Calculated properties

Sr3SnO4 (Amm2); evGW0@r²SCAN; calculated electronic band gap 3.40 eV
Ba3In2Zn (P4/mmm); HISS+SOC; calculated electronic band gap 0.00 eV
Zr4AuZn3 (P4/mmm); AM05; calculated electronic band gap 0.00 eV
BeZnPbTe3 (Cc), on the lattice of BeZnCdTe3; DD-RSH-CAM+SOC; calculated electronic band gap 0.79 eV